3C-SiC crystal (F-43m) with 1.5×10²¹ tin atoms per cubic centimeter incorporated on 3.12% of its carbon sites, periodic dopants in charge state q = 0, undoped lattice parameters from r2SCAN, w/o SOC | DFT-r2SCAN (remark: not checked against measurements; the valence band edge is ill-defined) | calculated mean energy of the lowest impurity band in the gap (above the valence band edge) 0.50 eV | calculated bottom of the lowest impurity band in the gap (above the valence band edge) 0.33 eV | calculated top of the lowest impurity band in the gap (above the valence band edge) 1.03 eV | filling of the lowest impurity band in the gap 100 % | share on Sn of the lowest impurity band in the gap 34 % | share on Sn's neighbors of the lowest impurity band in the gap 22 %